DFT results

Ge1 Mg1 P2 (space group I-42d, tetragonal), (110) facet, 8.2-Å-thick slab by rev-vdW-DF2 -> electron affinity χ 4.47 eV
orthorhombic CaCl2 (space group Pnnm, orthorhombic), (010) facet, 16.0-Å-thick slab by HSE06@PBE -> electron affinity χ 1.96 eV